Task: estimate the PW6B95-D3(BJ)//ωB97X-D3(BJ) result for the gas-phase oxidative addition Ir(acac)(cod) + HCl → IrH(acac)(cod)Cl (acac: acetylacetonate, cod: 1,5-cyclooctadiene) (remark: the same calculation in ωB97M-V missed its lab check on activation energies).
Answer: activation enthalpy at 298 K (from separated reactants, singlet path) 33.5 kJ/mol

Q: What does CCSD(T)//PBE0-D3(BJ) give for the gas-phase reaction TiH(OiPr)3 → Ti(OiPr)2 + iPrOH (remark: not checked against measurements; the saddle lies below the separated products; the products need a change of spin)?
A: The activation enthalpy at 298 K (one step) is 235.1 kJ/mol.

Q: What does optB88-vdW//PBE0-D3(BJ) give for the gas-phase reaction Ta(N(CH3)2)5 → Ta(CH3NCH2)(N(CH3)2)3 + HN(CH3)2 (remark: the same calculation in ωB97M-V missed its lab check on main-group barriers)?
A: The activation enthalpy at 298 K (one step) is 130.0 kJ/mol.

Q: What does CCSD(T)//ωB97X-D3(BJ) give for the gas-phase silylation InCp + SiH4 → In(SiH3) + CpH (remark: not checked against measurements; its basis overbinds saddles with such heavy atoms, so the barrier is probably too low)?
A: The activation enthalpy at 298 K (from separated reactants, singlet path) is 213.5 kJ/mol.

Q: What does r2SCAN-D4//PBE0-D3(BJ) give for the gas-phase reaction InEt3 + NH3 → InEt2(NH2) + C2H6 (remark: not checked against measurements; the barrier from the reactants' complex may be much higher)?
A: The activation enthalpy at 298 K (one step, from separated reactants) is 43.1 kJ/mol.

Q: What does ωB97M(2)//PBE0-D3(BJ) give for the gas-phase reaction TiCp2Cl2 + H2O → TiCp2Cl(OH) + HCl (remark: not checked against measurements; the barrier from the reactants' complex may be much higher)?
A: The activation enthalpy at 298 K (one step, from separated reactants) is 90.5 kJ/mol.

Task: estimate the ωB97M(2)//PBE0-D3(BJ) result for the gas-phase reaction GaH2(vinyl) → GaH + C2H4 (remark: not checked against measurements).
Answer: activation enthalpy at 298 K (one step) 264.5 kJ/mol

Task: estimate the r2SCAN-D4//PBE0-D3(BJ) result for the gas-phase reaction Hf(NHEt)(NMe2)3 → HfH(NMe2)3 + HN=CHMe (remark: not checked against measurements; the saddle lies below the separated products).
Answer: activation enthalpy at 298 K (one step) 154.3 kJ/mol

Q: What does CCSD(T)//PBE0-D3(BJ) give for the gas-phase reaction Li(Me-amd) + H2O → Li(OH) + HMe-amd (Me-amd: N,N'-dimethylacetamidinato) (remark: not checked against measurements; the saddle lies below the separated products; the reactants first form a complex; the barrier from the reactants' complex may be much higher)?
A: The activation enthalpy at 298 K (one step, from separated reactants) is -65.9 kJ/mol.

Task: estimate the PW6B95-D3(BJ)//ωB97X-D3(BJ) result for the gas-phase abstraction Pt(CH3)2(cod) + H → Pt(cyclo[CH2CH2CHCHCH2CHCHCH])(CH3)2 + H2 (cod: 1,5-cyclooctadiene) (remark: the same calculation in ωB97M-V missed its lab check on activation energies).
Answer: activation enthalpy at 298 K (from separated reactants, doublet path) 7.3 kJ/mol

Task: estimate the ωB97M(2)//PBE0-D3(BJ) result for the gas-phase reaction SiH3(NCO) → SiH2 + HNCO (remark: not checked against measurements).
Answer: activation enthalpy at 298 K (one step) 335.8 kJ/mol

Task: estimate the r2SCAN-D4//PBE0-D3(BJ) result for the gas-phase reaction Rh(iPr-amd)3 + NH3 → Rh(NH2)(iPr-amd)2 + HiPr-amd (iPr-amd: N,N'-diisopropylacetamidinato) (remark: not checked against measurements; the saddle lies below the separated products; the barrier from the reactants' complex may be much higher).
Answer: activation enthalpy at 298 K (one step, from separated reactants) -3.1 kJ/mol

Task: estimate the PBE0-D3(BJ) result for the gas-phase reaction ZrBr4 + NH3 → ZrBr3(NH2) + HBr (remark: not checked against measurements; the saddle lies below the separated products; the barrier from the reactants' complex may be much higher).
Answer: activation enthalpy at 298 K (one step, from separated reactants) 69.0 kJ/mol and activation entropy at 298 K and 1 bar (one step, from separated reactants) -130 J/(mol K)

Q: What does ωB97M(2)//PBE0-D3(BJ) give for the gas-phase reaction SiH2Me2 + H2O → SiH2Me(OH) + CH4 (remark: not checked against measurements; the barrier from the reactants' complex may be much higher)?
A: The activation enthalpy at 298 K (one step, from separated reactants) is 193.0 kJ/mol.

Task: estimate the PBE0-D3(BJ) result for the gas-phase reaction InEtCl2 → InHCl2 + C2H4 (remark: not checked against measurements).
Answer: activation enthalpy at 298 K (one step) 204.5 kJ/mol and activation entropy at 298 K and 1 bar (one step) -18 J/(mol K)

Task: estimate the ωB97M-V//PBE0-D3(BJ) result for the gas-phase reaction RuCpEt(CO)2 + H2 → RuCpH(CO)2 + C2H6 (remark: not checked against measurements; oxidative addition wasn't searched).
Answer: activation enthalpy at 298 K (one step, from separated reactants) 203.2 kJ/mol, Gibbs energy of activation at 298 K and 1 bar (one step, from separated reactants) 235 kJ/mol, Gibbs energy of activation at 500 K and 1 bar (one step, from separated reactants) 258 kJ/mol and Gibbs energy of activation at 700 K and 1 bar (one step, from separated reactants) 282 kJ/mol

Q: What does rev-vdW-DF2//PBE0-D3(BJ) give for the gas-phase reaction AlH(CH3)F → AlF + CH4 (remark: the same calculation in ωB97M-V missed its lab check on main-group barriers)?
A: The activation enthalpy at 298 K (one step) is 309.8 kJ/mol.

Q: What does CCSD(T)//ωB97X-D3(BJ) give for the gas-phase abstraction pathway from WCl₆ + CH₃ to WCl₅ + CH₃Cl (remark: the same calculation in ωB97M-V missed its lab check on activation energies; strong spin-orbit coupling is left out; its basis overbinds saddles with such heavy atoms, so the barrier is probably too low)?
A: The activation enthalpy at 298 K (from separated reactants, doublet path) is 4.9 kJ/mol.

Task: estimate the ωB97M-V//ωB97X-D3(BJ) result for the gas-phase oxygen atom transfer (OAT) reaction of PtCl₂(CO) with N₂O forming PtOCl₂(CO) and N₂ (remark: this method missed its lab check on activation energies; strong spin-orbit coupling is left out).
Answer: activation enthalpy at 298 K (from separated reactants, singlet path) 106.9 kJ/mol

Task: estimate the ωB97M-V//ωB97X-D3(BJ) result for the addition reaction MoO₂F₂ + BCl₃ → MoO(BCl₂O)ClF₂ in the gas phase (remark: not checked against measurements; a lower saddle may exist).
Answer: activation enthalpy at 298 K (from separated reactants, singlet path) 12.5 kJ/mol

Q: What does PBE0-D3(BJ) give for the gas-phase reaction MoCpH(CO)3 + NH3 → MoCp(NH2)(CO)3 + H2 (remark: not checked against measurements; the barrier from the reactants' complex may be much higher)?
A: The activation enthalpy at 298 K (one step, from separated reactants) is 274.8 kJ/mol and the activation entropy at 298 K and 1 bar (one step, from separated reactants) is -151 J/(mol K).

Q: What does r2SCAN-D4//ωB97X-D3(BJ) give for the oxidative addition CuCl(g) + CH₄(g) → CuH(CH₃)Cl(g) (remark: the same calculation in ωB97M-V missed its lab check on activation energies)?
A: The activation enthalpy at 298 K (from separated reactants, triplet path) is 271.2 kJ/mol.

Task: estimate the r2SCAN-D4//PBE0-D3(BJ) result for the gas-phase reaction Ba(OtBu)2 → Ba(OH)(OtBu) + Me2C=CH2 (remark: not checked against measurements).
Answer: activation enthalpy at 298 K (one step) 247.8 kJ/mol

Q: What does r2SCAN+rVV10//PBE0-D3(BJ) give for the gas-phase reaction SiH2Br2 → SiBr2 + H2 (remark: the same calculation in ωB97M-V missed its lab check on main-group barriers)?
A: The activation enthalpy at 298 K (one step) is 273.3 kJ/mol.